Simulation summary

| formula | case | method | remark | result |
|---|---|---|---|---|
| W(110) (clean surface) | reaction Hf(NMe2)4 → C8H23HfN4* + H* (by C-H scission; Hf(NMe2)4 = tetrakis(dimethylamido)hafnium) at a full inhibitor layer of CF3COOH (bound by CF3COOH → C2OF3* + O* + ½ H2; 3.4 per nm²), in-plane cell area 1.48 nm² | rev-vdW-DF2//r2SCAN+rVV10 | not checked against measurements; from a constrained structure, not a true saddle | ΔE‡ relative to the separated reactants -1.33 eV; ETS(inhibited) − ETS(uninhibited), each at its best site 1.71 eV |
| a-SiO2 slab with 4.1 surface OH per nm² | reaction O-H* + RuO4 → O-RuO3(OH)* at a full inhibitor layer of CF3COOH (bound by CF3COOH + OH* → C2O2F3* + H2O; 3.4 per nm²), in-plane cell area 1.45 nm² | r2SCAN+rVV10 | not checked against measurements; one patch of a glass that a learned potential made; the slab has a lower form | ΔE‡ relative to the separated reactants 1.36 eV; activation energy from the adsorbed state 1.82 eV; ETS(inhibited) − ETS(uninhibited), each at its best site 0.72 eV; reaction energy before product desorption, relative to the separated reactants 1.25 eV |
| a-HfO2 slab with 6.7 surface OH per nm² | reaction [C4H10N]* + HfCp(NMe2)3 → NMe2* + [C4H10N]Hf(C5H5)(NMe2)2 (HfCp(NMe2)3 = (cyclopentadienyl)tris(dimethylamido)hafnium) at a full inhibitor layer of butylamine (bound by BuNH2 + OH* → C4H10N* + H2O; 4.2 per nm²), less one molecule per cell,, in-plane cell area 1.19 nm² | rev-vdW-DF2//r2SCAN+rVV10 | not checked against measurements; from a constrained structure, not a true saddle; one patch of a glass that a learned potential made; the constraint may raise the top | ΔE‡ relative to the separated reactants 0.75 eV; activation energy from the adsorbed state 1.47 eV |
| Cu(111) (clean surface) | reaction Hf(NMe2)4 → Hf(NMe2)3* + NMe2* (Hf(NMe2)4 = tetrakis(dimethylamido)hafnium) at a full inhibitor layer of pyridine (bound by pyridine → C5H4N* + ½ H2; 4.7 per nm²), in-plane cell area 1.48 nm² | r2SCAN+rVV10 | not checked against measurements; from a constrained structure, not a true saddle; the inhibitors move aside, over an unknown barrier | ΔE‡ relative to the separated reactants 3.59 eV; activation energy from the adsorbed state 4.24 eV |
| bare Ru(0001) | reaction MoO2Cl2 → MoO2Cl2* (between the inhibitors) at a full inhibitor layer of butanethiol (bound by BuSH → C4H9S* + ½ H2; 5.7 per nm²), less one molecule per cell,, 1.57 nm² cell | optB88-vdW//r2SCAN+rVV10 | not checked against measurements; the top may be a constrained point on the way into the layer | ΔE‡ relative to the separated reactants -0.55 eV |
| Mo(110) (clean surface) | reaction MoO2(acac)2 → C10H13MoO6* + H* (by C-H scission; MoO2(acac)2 = bis(acetylacetonato)dioxomolybdenum) at a full inhibitor layer of acetylacetone (enol) (bound by Hacac → C5H7O2* + ½ H2; 3.3 per nm²), less one molecule per cell,, in-plane cell area 1.54 nm² | r2SCAN+rVV10 | not checked against measurements; the inhibitors move aside, over an unknown barrier | ΔE‡ relative to the separated reactants -2.33 eV; activation energy from the adsorbed state 0.62 eV; ETS(inhibited) − ETS(uninhibited), each at its best site 4.21 eV; reaction energy before product desorption, relative to the separated reactants -3.04 eV |
| a-Si3N4 slab terminated by NH2 (4.3 nm⁻²) and NH (4.3 nm⁻²) | reaction N-H* + HfCl4 → N-HfCl3* + HCl at a full inhibitor layer of HCOOH (bound by HCOOH + NH2* → CHO2* + NH3; 4.3 per nm²), in-plane cell area 1.16 nm² | rev-vdW-DF2//r2SCAN+rVV10 | not checked against measurements; its edge-sharing tetrahedra may be unusually reactive; one patch of a glass that a learned potential made; the slab has a lower form | ΔE‡ relative to the separated reactants 0.37 eV; activation energy from the adsorbed state 1.73 eV; ETS(inhibited) − ETS(uninhibited), each at its best site 1.44 eV; E(separated products) − E(separated reactants) 0.27 eV |
| amorphous Hf2Si2O5N2 | reaction Hf-N + H2O → Hf-OH + H-N of one molecule with one Hf-N bond, at one 2.17 Å bond picked as typical, with the attacked Hf bonded to 3 N and 5 O, and the leaving N to 1 Si and 3 Hf at angles of 90°, 109° and 125° to the bond | r2SCAN on r2SCAN+rVV10 geometries | barely checked against measurements; a learned potential made the glass; other bonds change too; probably about 0.2 eV too low, to judge by coupled cluster on molecules; the search is unsure in glasses with a metal; the attacked bond doesn't fully break; a higher saddle may lie on the way | ΔE‡ (relative to the separated gas molecule and glass) 0.90 eV; Ea (from the molecule's lowest state next to the bond) 0.93 eV |